Calculated properties

amorphous HfO₂ with 6.7 OH per 100 Å² of surface, ZrCl4 adsorbed on a full inhibitor layer of butanethiol (bound by BuSH + OH* → C4H9S* + H2O; 3.3 per nm²), A = 1.19 nm² per cell | transition-state theory on HSE06-D3(BJ)//r2SCAN+rVV10 (remark: not checked against measurements; one patch of a glass that a learned potential made; with estimated vibrations) | Arrhenius activation energy of molecular desorption at 250 °C 1.70 eV | log10 of the molecular desorption rate constant in s⁻¹ at 150 °C -1.2 | log10 of the molecular desorption rate constant in s⁻¹ at 250 °C 2.7 | log10 of the molecular desorption rate constant in s⁻¹ at 350 °C 5.3
bare Ru(0001), bis(cyclopentadienyl)ruthenium adsorbed on a full inhibitor layer of ethanol (bound by EtOH → C2H5O* + ½ H2; 5.7 per nm²), 1.57 nm² cell | transition-state theory on rev-vdW-DF2//r2SCAN+rVV10 (remark: not checked against measurements; with estimated vibrations) | Arrhenius activation energy of molecular desorption at 250 °C 0.34 eV | log10 of the molecular desorption rate constant in s⁻¹ at 150 °C 12.2 | log10 of the molecular desorption rate constant in s⁻¹ at 250 °C 13.0